formula  space group  system  functional  remark  result
(10-10)-oriented 180° domain wall in Al0.500Mg0.250Ti0.250N with the wurtzite structure  -  zigzag inversion domain boundary (IDB*), single random configuration of 216 sites  r²SCAN+rVV10  -  cell length a (monodomain) 3.234 angstrom; unit-cell parameter c in the single-domain state 4.982 angstrom
Si adatom on Si/W-terminated W5Si3-type W5Si3(101)  -  unreconstructed surface  DFT (PBEsol)  not checked against measurements; another, rearranged cut of this plane is lower; this ideal face wouldn't be stable in equilibrium  effective energy of formation at 300 °C with respect to the bulk stoichiometric crystal -0.38 eV
initially bare α-Al2O3(0001), after replacing 5.1 O per nm² by 2 F each  -  reaction O(surface) + F2(g) → 2 F(surface) + 1/2 O2(g), 1.37 nm² cell  HSE06//r²SCAN+rVV10  not checked against measurements  average ΔE of reaction over the coverage range from zero to the present coverage -5.61 eV
RuI⁺ + CO + 2e⁻ channel in electron ionization of gas-phase RuI(CO)  -  -  r²SCAN-D4//ωB97X-D3(BJ)  not checked against measurements; a ground state's spin is unsure  0 K thermochemical limit for the reaction 9.91 eV
dissociation of adsorbed Al(N(CH3)2)F into Al(N(CH3)2)* and F* on Al-terminated γ-TiAl(110)  -  -  harmonic transition-state theory on optB88-vdW//rev-vdW-DF2  the same calculation in rev-vdW-DF2 missed its lab check on barriers  200 °C forward rate constant, log10(k/s⁻¹) 2.4; 300 °C forward rate constant, log10(k/s⁻¹) 4.2; 400 °C forward rate constant, log10(k/s⁻¹) 5.4; log10 k_b (s⁻¹ per site, unit coverages) at 300 °C 11.3
non-crystalline In-Ga oxide of metal composition In:Ga = 1:1  -  O atom (bonded to 1 In and 2 Ga; 3.59 Å from the defect) at an O vacancy (charge +2; the missing O was bonded to 1 In and 2 Ga; nearest metals Ga at 1.8 Å, In at 2.3 Å, Ga at 2.7 Å, Ga at 2.8 Å and In at 3.2 Å)  HSE06 on r²SCAN geometries  such values missed their lab check; a learned potential made the glass; includes a lasting rearrangement of the glass  electric quadrupole coupling constant C_Q of the O-17 nucleus 4.79 MHz
single Ru adatom on the W(110) surface whose outermost layer is one-quarter Pt  -  -  transition-state theory on RPBE with r²SCAN+rVV10's prefactor  not checked against measurements; the added element's arrangement is assumed  per-path rate constant for hopping in the lowest-barrier direction at 25 °C 1.1e-09 s⁻¹; per-path rate constant for hopping in the lowest-barrier direction at 100 °C 2.1e-05 s⁻¹; per-path rate constant for hopping in the lowest-barrier direction at 250 °C 1.5 s⁻¹; per-path rate constant for hopping in the lowest-barrier direction at 400 °C 730 s⁻¹
GaN (wurtzite), Si content 12.5% of cation sites, compensating cation vacancies 4.17% of cation sites  -  fully relaxed, one Ga40Si6N48 SQS, uniform switching through the layered hexagonal (P6_3/mmc) structure  DFT (PBEsol)  the same calculation in r2SCAN+rVV10 missed its lab check; real films switch at far lower fields  intrinsic coercive field from max. dE/dP along the path, forward switching 38.0 MV/cm; intrinsic coercive field for backward switching, from the steepest slope of the energy path 36.5 MV/cm
gas-phase N⁺ formation via e⁻ + SiN → Si + N⁺ + 2e⁻  -  parent molecule: silicon mononitride  B2GP-PLYP-D3(BJ)//ωB97X-D3(BJ)  not checked against measurements  0 K thermochemical limit for the reaction 18.78 eV
hydroxylated wurtzite ZnO(0001), with 5.6 bridging OH per nm²  -  surface O atom (bonded to 3 Zn, and to In of the adsorbate; 0.1 Å below the adsorbate-free surface's top heavy atom) beside the adsorbed product of the step O-H* + InMe3 → O-InMe2* + CH4, coverage 0.92 per nm²  r²SCAN on r²SCAN+rVV10 geometries  the slab has an unscreened polarization field; the product may have lower forms  Bader charge on O in the ground state -1.27 e; Bader charge on O in the core-hole state, including the charge of the hole -0.82 e
amorphous oxide with a metal composition of In:Ga:Zn = 10:1:1  -  O atom (bonded to 4 In; 3.56 Å from the defect) at interstitial H (charge -1; as H on metal; nearest metals In at 1.9 Å, In at 2.3 Å, In at 2.9 Å, Ga at 3.1 Å and Ga at 3.4 Å)  DFT (r2SCAN)  such values missed their lab check; a learned potential made the glass; usually not the lowest form at this charge  electric quadrupole coupling constant C_Q of the O-17 nucleus 1.77 MHz; quadrupolar asymmetry parameter η_Q 0.41
perovskite SrTiO3 with 1 Ti replaced by Zr in a supercell of 4 formula units  -  (111) film, -2% epitaxial strain, P1 structure  r²SCAN+rVV10  not checked against measurements; for one orientation of the dopants  calculated band gap E_g 2.5 eV
C2H4* → 2 CH2* on Mo(321)  -  -  rev-vdW-DF2  this method missed its lab check  forward activation barrier from the adsorbed reactant 0.85 eV; transition-state energy referenced to the vapour-phase reactant -0.97 eV
OH-terminated amorphous SiO2 (4.1 OH/nm²)  -  reaction O-SiH2(NEt2)* → O-SiH3* + EtN=CHMe (β-hydride elimination; following O-H* + SiH2(NEt2)2 → O-SiH2(NEt2)* + HNEt2; the grafted Si is bonded to one O of the surface), slab model with a 1.45 nm² lateral cell  transition-state theory on r²SCAN+rVV10  not checked against measurements; one patch of a glass that a learned potential made  log₁₀ of the first-order rate constant for barrier crossing at 100 °C, in s⁻¹ -22.5; log₁₀ of the first-order rate constant for barrier crossing at 200 °C, in s⁻¹ -15.1; log₁₀ of the first-order rate constant for barrier crossing at 300 °C, in s⁻¹ -10.2; log₁₀ of the first-order rate constant for barrier crossing at 400 °C, in s⁻¹ -6.8
(10-10)-cut slab of B4 (wurtzite, P63mc) GaN with 6 cationic layers and vacuum on both sides  -  2×1 slab, coverage of 3 HF per 33 Å² on each face  r²SCAN+rVV10  not checked against measurements  effective coordination number (ECN) in cation layer 1 from the surface, top and bottom averaged 4.0; effective coordination number (ECN) in cation layer 2 from the surface, top and bottom averaged 4.0; effective coordination number (ECN) in cation layer 3 from the surface, top and bottom averaged 4.0
amorphous In-Ga-Zn oxide (In:Ga:Zn = 3:1:2)  -  O atom (bonded to 2 Ga and 2 Zn; 3.07 Å from the defect) at interstitial H (charge -1; as H on metal; nearest metals Zn at 1.7 Å, Zn at 1.7 Å, In at 3.0 Å, In at 3.2 Å and Ga at 3.3 Å)  HSE06 on r²SCAN geometries  such values missed their lab check; a learned potential made the glass; the structure isn't a minimum in HSE06; usually not the lowest form at this charge; includes a lasting rearrangement of the glass; the sign means little, as η is near 1  electric quadrupole coupling constant C_Q of the O-17 nucleus -2.19 MHz
polar orthorhombic ZrO2 with Ti substituting for 3.12% of the cations  -  cell relaxed to zero stress, single Zr31TiO64 SQS, lowest-energy polarization inversion path found with no imposed uniformity, 32 f.u.  DFT (r2SCAN)  not checked against measurements; its saddle is one of uniform reversal  energy barrier for polarization reversal 33.9 meV per formula unit
gas-phase dissociation HfCp(NH2) → Hf(NH2) + Cp  -  -  CCSD(T)//ωB97X-D3(BJ)  not checked against measurements  bond strength (BDE, 0 K) 4.30 eV
AlH(N(CH3)2)* decomposition to AlH* and N(CH3)2* on the aluminum-terminated (110) surface of Al3Ta  -  -  RPBE//rev-vdW-DF2  -  forward activation barrier from the adsorbed reactant 0.98 eV
wet-etch step in which aqueous F⁻ breaks the Si-H bond on silicon (modeled as the cluster SiH(SiH3)2-H)  -  1 further explicit water, etchant at 1 mol/L, associative path  ωB97M-V/SMD//B3LYP-D4  this method missed its lab check; with so few waters the separated reactants lie too high, so the etchant seems too reactive  reactant-complex free energy at 25 °C, referenced to the free reactants 17.3 kJ mol⁻¹; ΔG‡(TS1) vs. separated reactants (Si–F formation, 25 °C) 24.8 kJ mol⁻¹; G_rel of the intermediate (adduct, 25 °C, separated reactants as reference) 9.7 kJ mol⁻¹; Gibbs free energy ΔG at 25 °C of the second transition state, in which the Si–H bond breaks and hydrogen is transferred, referenced to infinitely separated reactants 72.1 kJ mol⁻¹; ΔG_PC relative to isolated reactants (T = 25 °C) -39.0 kJ mol⁻¹
HfZrO4  Pc, #7  Ga replacing Hf (Ga_Hf), μ_tot(q = -2) = 1 μB, μ_tot(q = -3) = 0 μB  hybrid DFT (HSE06)  one charge is never the lowest (negative U); the same atoms are lower as another defect; such energies were too low in their lab check  vertical photoionization energy for electron emission from charge state -3 1.84 eV
β-phase Si3N4(0001) covered by 6.0 OH and 6.0 NH per nm²  -  bis(tert-butylimido)bis(dimethylamido)molybdenum adsorbed, 1.50 nm² of surface per supercell  transition-state theory on HSE06-D3(BJ)//r²SCAN+rVV10  not checked against measurements; the slab has a lower form  Arrhenius parameter E_a of molecular desorption at 250 °C 1.11 eV; log10 k_des (k_des in s⁻¹) for desorption of the intact molecule at 150 °C 7.1; log10 k_des (k_des in s⁻¹) for desorption of the intact molecule at 250 °C 9.7; log10 k_des (k_des in s⁻¹) for desorption of the intact molecule at 350 °C 11.4; log10 k_des (k_des in s⁻¹) for desorption of the intact molecule at 450 °C 12.6
Al(hfac)(CH3)2 adsorbed on Rh(211)  -  hfac: hexafluoroacetylacetonate  optB88-vdW//rev-vdW-DF2  the same calculation in rev-vdW-DF2 missed its lab check on binding energies; some starts fell apart, so it may be short-lived  harmonic Gibbs free energy of adsorption at 10 Pa and 200 °C -1.09 eV; harmonic Gibbs free energy of adsorption at 10 Pa and 300 °C -0.77 eV; harmonic Gibbs free energy of adsorption at 10 Pa and 400 °C -0.45 eV
tetragonal P42/nmc Hf0.5Zr0.5O2 with Sc substituting 12.5% of the cation sites and charge-compensating vacancies on 3.12% of the O sites  -  polar-phase (111) in-plane lattice, ε_∥ = -2%, this phase in its lowest-energy epitaxial orientation, single quasirandom Hf14Zr14Sc4O62 supercell  HSE06 on r²SCAN+rVV10 geometries  not checked against measurements  calculated band gap E_g (counting any defect levels) 5.8 eV
4H-SiC  -  F-F pair (F_i–F_C), lowest-energy configuration for each charge state  DFT (r2SCAN)  not checked against measurements  relaxation volume in charge state 0 12.1 Å3; biaxial strain coefficient of the formation energy, (001) plane, tensile strain positive, charge state q = 0 -299 meV/%; strain derivative of the defect formation energy for uniaxial stress along [100] (tensile strain positive), charge state 0, minimum over defect orientations -127 meV/%; strain derivative of the defect formation energy for uniaxial stress along [100] (tensile strain positive), charge state 0, maximum over defect orientations -105 meV/%
Sn_Ga-H complex near the a-Al2O3/a-InGa3Zn2O8 interface  -  at a depth of 6.3 Å in amorphous InGa3Zn2O8 from interface 1  DFT (r2SCAN)  one site in one model; includes a wider rearrangement of the stack; its depth differs with its charge; not checked against measurements  energy gain on capture of a free H atom (positive if bound), Fermi level at the a-InGa3Zn2O8 valence band maximum 4.79 eV; H binding energy with E_F at midgap of a-InGa3Zn2O8 (free-atom reference, positive = bound) 3.94 eV; detachment energy of hydrogen as a free atom when the Fermi level lies at the conduction band edge of amorphous InGa3Zn2O8 3.08 eV
a Si dangling bond (backed by two Si and one O) near the interface of SiO2 on Si0.75Ge0.25(001) strained to Si  -  0.7 Å into the Si0.75Ge0.25 from interface 2, total charge 0, reaction: Si-H + HF → Si-F + H2  DFT (r2SCAN)  one path at one site in one model; an end point may not be fully relaxed; the products have a lower arrangement; not checked against measurements  energy of the final configuration relative to an isolated uncharged passivated centre and one HF molecule in vacuum -0.25 eV
one silicon atom per cell adsorbed on MnP-type NiSi(010)  -  surface area per cell: 114 Å²  DFT (r2SCAN)  -  mean Ni-Si bond length between added atoms and substrate 2.61 angstrom; average length of the Si–Si bonds joining the added atoms to the substrate 2.45 angstrom
an interstitial O2 molecule in amorphous In-Zn oxide (In:Zn = 2:1)  -  at a site beside a void where it rests at charge 0 as a triplet O2 molecule, with O bonded to Zn at 2.20 Å, and O bonded to Zn at 2.22 Å, Fermi level at the conduction band minimum, against O2 gas  hybrid DFT (HSE06)  a learned potential made the glass; not checked against measurements, and a related check on crystals missed; without dispersion; one site in one model; includes a lasting rearrangement of the glass  formation energy of the defect in the -1 charge state 0.67 eV
gas-phase reaction BCl2Br → BClBr + Cl  -  -  r²SCAN-D4//PBE0-D3(BJ)  not checked against measurements  reaction enthalpy for bond cleavage at 298 K 478.4 kJ mol⁻¹
(In, Ta) co-doped monoclinic ZrO2 (P21/c) with 3.12% In and 3.12% Ta on the cation sites  -  zero stress, one Zr30InTaO64 special quasirandom structure (SQS)  r²SCAN+rVV10  not checked against measurements  isotropic aggregate bulk modulus, (K_V + K_R)/2 167 GPa; G_H 92 GPa
Pca21-phase ZrO2 doped with 3.12% Al and 3.12% Y (cation-site basis) and containing 1.56% compensating O vacancies (O-site basis)  -  cell relaxed to zero stress, single Zr30AlYO63 SQS, lowest-energy polarization inversion path found with no imposed uniformity, 32 f.u.  HSE06 on r²SCAN+rVV10 geometries  -  calculated band gap E_g (at the transition state) 5.5 eV